Computed values

We ran TASK on r2SCAN geometries on cubic SrTiO3 (Pm-3m) with Cl/(Cl+O) = 2.08% (1.0×10²¹ cm⁻³) (periodic charge-neutral doping, pristine r2SCAN lattice constants, SOC not included) (remark: not checked against measurements; forms that distort the whole host were lower) and found that its Fermi level above the conduction band edge (undoped host with as many electrons in rigid bands) is 0.137 eV and its density of states at the Fermi level (undoped host with as many electrons in rigid bands) is 1.5e+22 per eV per cm³.

When La-substituted R3m InGaZnO4 (Zn-site fraction 6.25%, dopant density 7.7×10²⁰ cm⁻³) (gallium and zinc occupying different crystal layers, neutral dopant superlattice, r2SCAN cell parameters of the undoped host, SOC excluded) is calculated with LAK on r2SCAN geometries (remark: not checked against measurements), the Fermi level above the conduction band edge (undoped host with as many electrons in jellium) is 0.973 eV.